Within GFN1-xTB (tight binding), In5Al2P7 (R3m) is found to have an atomic volume of 24.9 Å³/atom. TiMo2Al (Ama2) was studied in HSE06 hybrid DFT, where its calculated energy gap equals 0.00 eV. Zr2CO (R-3m) was studied in DFT (PBEsol), where its intrinsic resistivity at 300 K equals 15.0 μΩ-cm. Ba2RuZnO6 (Fm-3m) (-2% uniaxial strain along [111]) was studied in HSE06 hybrid DFT (remark: not the ground state; doubtful: the cells may be in different spin or electronic states, so their differences needn't come from the stated change), where its largest local magnetic moment (spin contribution) equals 1.169 μB, its E_strain equals -24.17 meV/atom and its uniaxial stress (+ tensile, − compressive) equals -4.431 GPa. Pd2Au7 (P-31m) was studied in r2SCAN meta-GGA, where its E_f equals -0.07 eV atom⁻¹. Ba2AuSb (Fm-3m) was studied in DFT (PBEsol), where its lowest ω_opt(Γ) (< 0 if imaginary) equals 39.38 cm⁻¹. La3Te2S (P-3m1) (at 2 GPa) was studied in r2SCAN meta-GGA, where its mean density of states in a window of roughly ±0.2 eV centred on EF equals 0.653 states/eV per atom, its intraband plasma frequency ωp (E ∥ ab) equals 3.644 eV, its mean ρ0 × λ over crystal directions equals 17.76 10⁻¹⁶ Ω m², its resistivity–mean free path product in the basal plane equals 19.50 10⁻¹⁶ Ω m² and its ρ × λ parallel to the c axis equals 15.07 10⁻¹⁶ Ω m². ZrCu4Ga (F-43m) was studied in DFT (PBEsol), where its bulk modulus K equals 149 GPa. NbNiPt (C2/c) (+4.5% biaxial strain in the (001) plane, other dimensions held) was studied in PET-MAD-S 1.6 (machine-learned potential) (remark: without LO-TO splitting), where its highest Γ-point phonon frequency equals 254 cm⁻¹. BaSrSi (F-43m) was studied in AM05, where its atomic volume equals 38.9 Å³/atom. HfNbRuZn (I4/mmm) (+3.38% shear strain between [001] and [110]) was studied in BEEF-vdW, where its mean density of states in a window of roughly ±0.2 eV centred on EF equals 0.807 states/eV per atom, its E_strain equals 3.514 meV/atom and its shear stress component equals 2.072 GPa. β-beryllium oxide (+2% uniaxial strain along [110]) was studied in r2SCAN meta-GGA, where its lowest ω_opt(Γ) (< 0 if imaginary) equals 192.5 cm⁻¹. Within HISS, Pd2Cu3In (P-62m) is found to have a calculated energy gap of 0.00 eV. Within BEEF-vdW, Mo2STe3 (P-3m1) (-1% biaxial strain in the (0001) plane) is found to have an atomic volume of 24.5 Å³/atom. Within TM, Nb4N2SnS (P-6m2) (on the lattice of Nb4B2SnS) is found to have a calculated energy gap of 0.00 eV. W2Ni (I4/mcm) was studied in MACE-MPA-0 (machine-learned potential), where its atomic volume equals 14.1 Å³/atom.